Crystal & Case & Theory & Remark & lg θ$_{eq}$ for molecular adsorption at 400 °C, with no reactions considered \\
\hline
amorphous SiO2 with 4.1 OH per nm² & MoO2Cl2 adsorbed on a full inhibitor layer of butylphosphonic acid (bound by BuPO3H2 + OH* → PC4H10O3* + H2O; 3.4 per nm²), less one molecule per cell,, 1.45 nm² cell, gas at 10 Pa & transition-state theory on optB88-vdW//r2SCAN+rVV10 & not checked against measurements; one patch of a glass that a learned potential made; the slab has a lower form; with estimated vibrations & -4.3 \\